Simulation summary

| crystal | symmetry | system | method | remark | result |
|---|---|---|---|---|---|
| intermetallic LaAg8Zn4 | I4/mmm, #139 | - | MACE-MPA-0 (machine-learned potential) | - | elastic modulus C44 8.25 GPa; Hill-averaged Poisson ratio 0.387 |
| intermetallic Co3In7 | Im-3m, #229 | Co_In^{0} defect (7-fold site), 40-atom cell | PBEsol | - | DOS within ~0.4 eV of E_F 0.906 states/eV per atom; DOS spin polarization near E_F -32.06 %; cell spin magnetic moment 8.42 Bohr magnetons; largest local spin magnetic moment μ_spin 1.785 Bohr magnetons |
| iron nickel boride Fe3Ni20B6 | Fm-3m, #225 | B_Ni^{0} defect (12-fold site), 29-atom cell, from the pure elements | PET-OMat-S (machine-learned potential) | - | formation enthalpy 1.44 eV |
| GeTe (germanium telluride) | - | atomically thin sheet | rev-vdW-DF2 | - | conduction band minimum below the vacuum level 3.76 eV |
| rubidium palladium fluoride Rb2PdF6 | Fm-3m, #225 | (111)-oriented surface, 9.9 Å film | PBEsol | - | valence band maximum below the vacuum level 6.92 eV |
| intermetallic Sr2PtZn (010) | P21/m, #11 | 8.8 Å film | HSE12 | - | calculated VBM–CBM gap 0.00 eV |
| Cu10Sn3 | P63/m | Au substituting for Cu (site 2 of 4), 1 in 20 | MS0 | doubtful: it includes the strain energy of another functional's geometry | energy of substitution -0.07 eV |
| lithium thallium gallium selenide Li2TlGaSe4 | I-4, #82 | V_Ga^{0} defect, 64-atom cell, from the pure elements | HSE06 | - | formation enthalpy 4.41 eV |
| La2Au4Al3Si | P-4m2 | neutral Au vacancy (site 1 of 3), 30-atom cell, from the pure elements | r²SCAN | - | formation enthalpy 1.88 eV |
| M-type LuTaO4 | C2/c | Sb substituting for Lu, 1 in 4 | HSE06 | - | energy of substitution 7.37 eV |
| intermetallic Co2PdNi4 (11-20) | R3m, #160 | 6.3 Å film | r²SCAN | - | work function 4.44 eV |
| Ga3S2Se | Cm, #8 | - | LDA | doubtful: it includes the strain energy of another functional's geometry | formation enthalpy -0.69 eV atom⁻¹ |
| orthorhombic mercuric oxide | - | Bi_Hg defect, 1 in 16 | r2SCAN+D3(BJ) | doubtful | b lattice parameter 5.438 Å |
| La2IrPd | P21/m | (010) surface, 4.4 Å film | PBEsol | - | DOS within ~0.2 eV of E_F 0.679 states/eV per atom |
| tantalum cobalt boride TaCo2B4 | Immm, #71 | (100)-oriented surface, 7.6 Å film | optB86b-vdW | - | calculated VBM–CBM gap 0.00 eV |
| GeLa2Ni2Si | P4mm, #99 | Ni_Ge^{0} defect, 24-atom cell, from the pure elements | r²SCAN | - | formation enthalpy 1.92 eV |
| indium selenide In5Se8 | I-4m2, #119 | V_Se^{0} defect (3-fold site), 26-atom cell | HSE06 | doubtful: the average over energy may be far from the value at the Fermi level itself, and can even change the other way | DOS within ~0.4 eV of E_F 0.046 states/eV per atom |
| strontium hafnium titanium oxide Sr2HfTiO6 | C2/m, #12 | In_Ti defect, 1 in 4 | MACE-MPA-0 (machine-learned potential) | - | energy of substitution 6.08 eV |
| C8CrMo4NbW2 | Cm, #8 | - | MACE-MPA-0 (machine-learned potential) | - | Hill shear modulus 161.9 GPa; polycrystalline Young's modulus (Hill) 425.5 GPa; highest Gamma-point phonon wavenumber of the calculated cell 634.1 cm-1; mixing energy relative to WMo2CrC4 and WMo2NbC4 in the Imm2 structure 1.766 meV/atom; Hill-averaged Poisson ratio 0.314; polycrystalline longitudinal sound velocity 7.720 km s⁻¹ |
| CGeSi6 | Amm2, #38 | P_Si defect (next to 1 C), 1 in 24 | r²SCAN | - | DOS within ~0.4 eV of E_F 0.114 states/eV per atom |
| CsRbHgTe | F-43m | Se substituting for Te, 1 in 8 | r²SCAN | - | energy of substitution 0.00 eV |
| rubidium strontium antimonide RbSrSb | P4/nmm, #129 | (101)-oriented surface, 9.3 Å film | LDA | - | calculated VBM–CBM gap 0.87 eV |
| rubidium thallium bromide RbTlBr3 | R-3, #148 | Hg_Tl defect (site 1 of 2), 1 in 6 | PBEsol | doubtful | energy of substitution 0.73 eV |
| AgCNO | P21/m, #11 | - | r²SCAN | - | harmonic mean of the directional hole effective masses 1.570 m₀ |
| FeSi2 | Cmce | Pb substituting for Fe (site 1 of 2), 1 in 8 | HSE06 | doubtful: it includes the strain energy of another functional's geometry | energy of substitution 6.93 eV |
| Cl6LiSbTl2 | C2/m, #12 | - | RS-DDH | - | calculated widest gap in the density of states around E_F 4.729 eV; calculated energy gap between occupied and unoccupied states 4.729 eV |
| intermetallic Ti2Ni2CuAl5 (100) | P4/mbm, #127 | 17.4 Å film | HSE06 | - | work function 4.42 eV |
| TiVWSi6 | P2 | neutral Ti vacancy, 36-atom cell | TM | - | DOS within ~0.4 eV of E_F 0.335 states/eV per atom |
| φ-Al10Mn3 | - | - | HSE06 | - | DOS within ~0.4 eV of E_F 0.348 states/eV per atom; DOS spin polarization near E_F -1.26 %; largest local spin magnetic moment μ_spin 3.458 Bohr magnetons |
| intermetallic MgScRhPt | F-43m, #216 | - | LDA | - | calculated VBM–CBM gap 0.00 eV |
| sodium silver thallium selenide NaAg2TlSe2 | P-3m1, #164 | (11-20)-oriented surface, 11.1 Å film | HSE06 | - | mean NN distance 2.792 Å; slab thickness d between the centres of the outermost atoms 9.308 Å; separation of the closest pair of atoms 2.580 Å |
| intermetallic RhNi2Al4 | C2/m, #12 | - | PBEsol | - | DOS within ~0.4 eV of E_F 0.242 states/eV per atom |